Calculated properties

Crystal	Symmetry	System	Method	Remark	Result	lab value
GeMg2Se4	I-42m, no. 121	-	r²SCAN+rVV10	without LO-TO splitting	highest-frequency Γ mode without LO–TO splitting 293 1/cm	-
BaSrTa2O7	Immm	at 300 K	r2SCAN	-	lattice contribution to the thermal conductivity along a within one grain of size 100 nm 5.1 W m⁻¹ K⁻¹; b-axis κ_ph within one 100 nm crystallite 3.9 W m⁻¹ K⁻¹; c-axis lattice thermal conductivity of a single 100 nm grain 1.3 W m⁻¹ K⁻¹	-
Rh3SnZn2	P-3m1, no. 164	-	PBEsol + SOC	-	superconducting Tc (mu* = 0.10) 0.00 K; superconducting Tc (mu* = 0.16) 0.00 K	-
Ag3InF8	P1	-	PBEsol+U	signs depend on the cell's orientation	piezoelectric tensor component e31 0.03 C/m2; piezoelectric tensor component e32 0.02 C/m2; piezoelectric tensor component e33 0.11 C/m2; piezoelectric tensor component e34 0.01 C/m2; piezoelectric tensor component e35 0.01 C/m2; piezoelectric tensor component e36 -0.02 C/m2	-
hexagonal BaBr2	P-62m	at 300 K	r²SCAN+rVV10	-	lattice contribution to the thermal conductivity along a within one grain of size 100 nm 0.49 W m⁻¹ K⁻¹; b-axis κ_ph within one 100 nm crystallite 0.49 W m⁻¹ K⁻¹; c-axis lattice thermal conductivity of a single 100 nm grain 0.65 W m⁻¹ K⁻¹	-
AlCrS3	Pnma, no. 62	300 K	r2SCAN	-	phonon frequency at 50% of cumulative κ_lat (grain size 100 nm) 101 1/cm; phonon frequency at 90% of cumulative κ_lat (grain size 100 nm) 185 1/cm	-
F7ScSn	P2_1/c, no. 14	-	r2SCAN	-	rms displacement of Sc along the a axis at 298 K 0.074 Å; square root of the b-axis mean-square displacement of Sc at 298 K 0.072 Å; u_rms,∥c(Sc, 298 K) 0.074 Å; rms displacement of Sn along the a axis at 298 K 0.071 Å; square root of the b-axis mean-square displacement of Sn at 298 K 0.071 Å; u_rms,∥c(Sn, 298 K) 0.066 Å	-
BaO10Si3Y2	P2_1/m, no. 11	-	r2SCAN	-	E_form -3.44 eV per atom	-
GeO8P2Sr	C2/c, no. 15	holes	r²SCAN + SOC	-	900 K Seebeck coefficient when doped to 1e+18 carriers per cubic centimeter 787 μV K⁻¹; 900 K Seebeck coefficient when doped to 1e+19 carriers per cubic centimeter 588 μV K⁻¹; 900 K Seebeck coefficient when doped to 1e+20 carriers per cubic centimeter 391 μV K⁻¹; 900 K Seebeck coefficient when doped to 1e+21 carriers per cubic centimeter 198 μV K⁻¹	-
P2PtSi3	P1, no. 1	-	r2SCAN	signs depend on the cell's orientation	r12 (ionic) 0.11 pm/V; r61 (ionic) 0.00 pm/V; r21 (ionic) 0.17 pm/V; r41 (ionic) -0.06 pm/V; r52 (ionic) 0.01 pm/V; r62 (ionic) -0.08 pm/V	-
antiferroelectric CNNa	-	n-type carriers	HSE06 + SOC	-	600 K Seebeck coefficient when doped to 1e+18 carriers per cubic centimeter -797 μV K⁻¹; 600 K Seebeck coefficient when doped to 1e+19 carriers per cubic centimeter -599 μV K⁻¹; 600 K Seebeck coefficient when doped to 1e+20 carriers per cubic centimeter -401 μV K⁻¹; 600 K Seebeck coefficient when doped to 1e+21 carriers per cubic centimeter -203 μV K⁻¹	-
Ge2LaMn2	I4/mmm, no. 139	-	r2SCAN	-	La-projected mean phonon frequency 105 1/cm; Mn-projected mean phonon frequency 174 1/cm; Ge-projected mean phonon frequency 162 1/cm	-
PSSe2Y4	P2/m, no. 10	-	r2SCAN	-	resistivity temperature coefficient α at 300 K 0.36 % per K; resistivity ρ at T = 77 K 4.4 μΩ·cm; ρ_wire (8 nm, 300 K, best of three axes) 45 μΩ·cm; current-weighted MFP at 300 K 7.6 nm; Drude lifetime τ_D at T = 300 K 11 fs; Wiedemann–Franz electronic thermal conductivity at 300 K 26 W m⁻¹ K⁻¹	-
marcasite-type CrSb2	-	-	r2SCAN	-	mean phonon frequency 147 1/cm; θ_D (from mean phonon frequency) 281 K; maximum phonon gap width Δω_max 13 1/cm; vibrational zero-point energy 27.3 meV/atom; c_v at 298 K 0.241 kJ/(kg K)	Debye temperature = 290 K (marcasite/loellingite type, 90 K, calorimetric, maximum of the temperature-dependent Debye temperature)
BaSn2S3	P21/m	at 300 K	r²SCAN+rVV10	-	κ_lat 0.94 W m⁻¹ K⁻¹; isotopically pure lattice thermal conductivity 0.95 W m⁻¹ K⁻¹; κ_L at 100 nm grain size 0.73 W m⁻¹ K⁻¹; lattice heat diffusivity 0.65 mm²/s; volumetric specific heat at constant volume 1.46 MJ/(m³ K); anharmonic linewidth/frequency (heat-capacity-weighted, %) 3.6	-
CuInAl4Se8	C2	-	r2SCAN	signs depend on the cell's orientation	piezo coefficient d14 -0.3 pC/N; piezo coefficient d16 3.3 pC/N; piezo coefficient d21 2.9 pC/N; piezo coefficient d22 -1.4 pC/N; piezo coefficient d23 -1.7 pC/N; piezo coefficient d25 -1.4 pC/N	-
O6SrTeZr	P-31c, no. 163	-	r2SCAN	-	electronic dielectric constant 3.41; ε_0 − ε_∞ 7.81; refraction index 1.85; birefringence Δn 0.231; normal-incidence reflectivity from ε_∞ 0.089; electronic polarisability 14.2 Å³ per formula unit	-
MgO6Ta2	P321, no. 150	-	r2SCAN	-	mean on-site interatomic force constant (IFC) for Mg 186 N/m; mean on-site interatomic force constant (IFC) for Ta 506 N/m; mean on-site interatomic force constant (IFC) for O 241 N/m	-
Ca3MgSe4	P4/mmm, no. 123	-	r²SCAN+rVV10	-	root-mean-square displacement of Ca along one axis at 0 K 0.051 Å; root-mean-square displacement of Mg along one axis at 0 K 0.077 Å; root-mean-square displacement of Se along one axis at 0 K 0.044 Å	-
Ba3O8P2	R-3m, no. 166	n-type carriers	HSE06 + SOC	-	maximum PF/τ at 300 K 12 ×10¹⁰ W/(m K² s); maximum PF/τ at 600 K 31 ×10¹⁰ W/(m K² s); maximum PF/τ at 900 K 49 ×10¹⁰ W/(m K² s)	-
Mo5Nb3	Im-3m, no. 229	-	r2SCAN	-	superconducting Tc (mu* = 0.10) 0.00 K; superconducting Tc (mu* = 0.16) 0.00 K	-
DyKS2	R-3m, no. 166	600 K	r²SCAN+rVV10	-	phonon frequency at which cumulative κ_lat reaches 50% of the total 63 1/cm; phonon frequency at which cumulative κ_lat reaches 90% of the total 125 1/cm	-
Sr6ZrO8	Fm-3m	at 600 K	r2SCAN	-	κ_lat 2.5 W m⁻¹ K⁻¹; isotopically pure lattice thermal conductivity 2.5 W m⁻¹ K⁻¹; κ_L at 100 nm grain size 1.9 W m⁻¹ K⁻¹; lattice heat diffusivity 1.1 mm²/s; volumetric specific heat at constant volume 2.29 MJ/(m³ K); anharmonic linewidth/frequency (heat-capacity-weighted, %) 6.6	-
Fe2MgO6S2Sr4	P-4m2, no. 115	-	r2SCAN	-	u_rms,∥c(O, 298 K) 0.092 Å; √⟨u_⊥c²⟩ of O at 298 K 0.087 Å; u_rms,∥c(S, 298 K) 0.091 Å; √⟨u_⊥c²⟩ of S at 298 K 0.092 Å	-
SSiTe	P2_1/c, no. 14	300 K	r²SCAN+rVV10	-	median speed of heat-carrying phonons along the highest-κ direction 1.5 km/s; median relaxation time τ of the heat carriers in the direction of maximum thermal conductivity 12 ps	-
X1-La2O5Si	-	holes	HSE06 + SOC	The holes are so heavy that they may hop rather than move in bands, which the calculation assumes	maximum PF/τ at 300 K 14 ×10¹⁰ W/(m K² s); maximum PF/τ at 600 K 16 ×10¹⁰ W/(m K² s); maximum PF/τ at 900 K 15 ×10¹⁰ W/(m K² s)	-
As2Ba4S	I-42d, no. 122	300 K	r²SCAN+rVV10	-	phonon frequency at which cumulative κ_lat reaches 50% of the total 30 1/cm; phonon frequency at which cumulative κ_lat reaches 90% of the total 86 1/cm	-
BiIn3S6	P21/m	electrons	r²SCAN + SOC	-	300 K Seebeck coefficient when doped to 1e+18 carriers per cubic centimeter -560 μV K⁻¹; 300 K Seebeck coefficient when doped to 1e+19 carriers per cubic centimeter -362 μV K⁻¹; 300 K Seebeck coefficient when doped to 1e+20 carriers per cubic centimeter -168 μV K⁻¹; 300 K Seebeck coefficient when doped to 1e+21 carriers per cubic centimeter -29 μV K⁻¹	-
CrLa2O7Sb	Imma, no. 74	-	r²SCAN+U and HSE06	-	electronic dielectric constant 4.24; ε_0 − ε_∞ 12.7; refraction index 2.06; birefringence Δn 0.046; normal-incidence reflectivity from ε_∞ 0.120; electronic polarisability 18.1 Å³ per formula unit	-
N2STh2	P-3m1, no. 164	n-type carriers	r²SCAN + SOC	-	maximum PF/τ at 300 K 5.1 ×10¹⁰ W/(m K² s); maximum PF/τ at 600 K 17 ×10¹⁰ W/(m K² s); maximum PF/τ at 900 K 31 ×10¹⁰ W/(m K² s)	-
As2Ca2Mg2O	I4/mmm, no. 139	holes	r²SCAN + SOC	-	900 K Seebeck coefficient when doped to 1e+18 carriers per cubic centimeter 726 μV K⁻¹; 900 K Seebeck coefficient when doped to 1e+19 carriers per cubic centimeter 529 μV K⁻¹; 900 K Seebeck coefficient when doped to 1e+20 carriers per cubic centimeter 337 μV K⁻¹; 900 K Seebeck coefficient when doped to 1e+21 carriers per cubic centimeter 175 μV K⁻¹	-
4M-FSeY	-	300 K	r2SCAN	-	phonon frequency at which cumulative κ_lat reaches 50% of the total 42 1/cm; phonon frequency at which cumulative κ_lat reaches 90% of the total 130 1/cm	-